First-principles data

Formula & Space group & System & Theory & E_vac − EF [eV] & experiment \\
\hline
Pt2Rh & Immm, #71 & (015) surface & r2SCAN+rVV10 & 5.2 & - \\
Hf3Ge & P42/n, #86 & (101) surface & DFT (r2SCAN) & 3.7 & - \\
CdPt2Ti & I4/mmm, #139 & (001) surface & DFT (r2SCAN) & 4.2 & - \\
Zn3Pt & P63/mmc, #194 & (10-11) surface & DFT (r2SCAN) & 4.3 & - \\
Pd3B & P21/c, #14 & (011) surface & DFT (r2SCAN) & 4.5 & - \\
TcTi2Si2 & P4/mbm, #127 & (221) surface & DFT (r2SCAN) & 4.4 & - \\
TiW3 & Fm-3m & (210) surface & DFT (r2SCAN) & 4.2 & - \\
Ga4Fe & Im-3m, #229 & (100) surface & DFT (r2SCAN) & 3.6 & - \\
MgHfZr4N6 & Cmmm & (100) surface & DFT (r2SCAN) & 2.1 & - \\
Gd2KH2S2 & I4/mmm, #139 & (001) surface & DFT (r2SCAN) & 2.2 & - \\
Ir2CuB & P63/mmc & (10-10) surface & DFT (r2SCAN) & 5.3 & - \\
PtVB3 & Cmcm, #63 & (131) surface & DFT-PBEsol & 5.0 & - \\
Ga2Rh3Ca & P6/mmm, #191 & (30-31) surface & DFT (r2SCAN) & 4.1 & - \\
Pt2Si & I4/mmm, #139 & (213) surface & DFT (r2SCAN) & 5.2 & Pt2Si (I4/mmm): work function = 5.6 eV (approximate mid-value of reported values) \\
Ni3IrO8 & P2/m & (10-1) surface & DFT (r2SCAN) & 7.2 & - \\
NiAs-type NiSb & - & (20-21) surface, spin-unpolarized & DFT-PBEsol & 4.6 & - \\